Crystal & Symmetry & System & Theory & Remark & Surface energy [J/m2] \\
\hline
In₃Se (112̄0) surface & R3̄m, No. 166 & film thickness 5.9 Å & DFT-r2SCAN & - & 0.33 \\
BiInO3 & Pnma & (001) surface, 11.2 Å film & DFT-HSE06 & - & 0.68 \\
KGa (010) surface & Pnma, No. 62 & film thickness 8.9 Å & DFT-HSE06 & doubtful: it includes the strain energy of another functional's geometry & 0.46 \\
Al₂CS (110) surface & I4̄2d, No. 122 & film thickness 5.3 Å & PET-OMat-S+D3(BJ) (machine-learned potential) & - & 1.79 \\
Y₂Pd₂Au (100) surface & P4/mbm, No. 127 & film thickness 11.1 Å & DFT (LDA) & doubtful: it includes the strain energy of another functional's geometry & 1.52 \\
Zr6FeCo5 & Cmmm & (010) surface, 13.3 Å film & PET-OMat-S (machine-learned potential) & - & 1.45 \\
Sr2CeO4 & Pbam & (010) surface, 10.3 Å film & DFT-PBEsol & - & 0.88 \\
TbPtP & P-6m2 & (11-20) surface, 4.1 Å film & PET-OMat-S (machine-learned potential) & - & 1.36 \\
Li₃CeSb₂ (101̄0) surface & P3̄m1, No. 164 & film thickness 3.9 Å & PBEsol+SOC & - & 0.97 \\
Na2CdGeO4 & I-4 & (100) surface, 5.1 Å film & DFT-PBEsol & - & 0.74 \\
K₂PbSn₂Se₄ (010) surface & C2/m, No. 12 & film thickness 8.3 Å & DFT-HSE06 & - & 0.17 \\
Li2ZrF6 & P-31m & (11-20) surface, 10.0 Å film & r²SCAN+D3(BJ)-ATM & - & 0.84 \\
Mg4Ag5Bi & P4/mmm & (110) surface, 9.5 Å film & DFT-r2SCAN & - & 0.73 \\
SrCaO4 & C2/m & (010) surface, 9.5 Å film & DFT-r2SCAN & - & 0.69 \\
Mn₃Pd₇ (100) surface & C2/m, No. 12 & film thickness 6.8 Å & DFT-HSE06 & not the ground state; doubtful: it includes the strain energy of another functional's geometry & 1.47 \\
CrAl₈ (001) surface & I4/mmm, No. 139 & film thickness 3.9 Å & DFT-r2SCAN & - & 1.26 \\
BaMgAsF & P4/nmm & (100) surface, 8.7 Å film & SevenNet-l3i5+D3(BJ) (machine-learned potential) & - & 0.83 \\
MgCuSb (101̄0) surface & P6₃mc, No. 186 & film thickness 7.5 Å & DFT-HSE06 & doubtful: it includes the strain energy of another functional's geometry & 0.85 \\
CuInSn (112̄0) surface & R3̄m, No. 166 & film thickness 6.7 Å & DFT-r2SCAN & - & 0.68 \\
Ti₃RhZn₂ (110) surface & P4mm, No. 99 & film thickness 6.6 Å & BLYP & doubtful: it includes the strain energy of another functional's geometry & 1.51 \\
InAl₂As₃ (100) surface & Pmn2₁, No. 31 & film thickness 6.2 Å & rev-vdW-DF2 & doubtful: it includes the strain energy of another functional's geometry & 0.80 \\
Pd₂Ni (001) surface & I4/mmm, No. 139 & film thickness 16.3 Å & MACE-MPA-0 (machine-learned potential) & - & 1.50 \\
Al₂B₃As₃Sb₂ (010) surface & Imm2, No. 44 & film thickness 3.7 Å & r²SCAN+D3(BJ) & doubtful: the cells may differ in a second way, such as a distortion that only some of them made, so their differences needn't come from the stated change & 0.79 \\
kotulskite (PdTe) & P63/mmc & (10-10) surface, 3.6 Å film & SCAN+rVV10 & - & 0.54 \\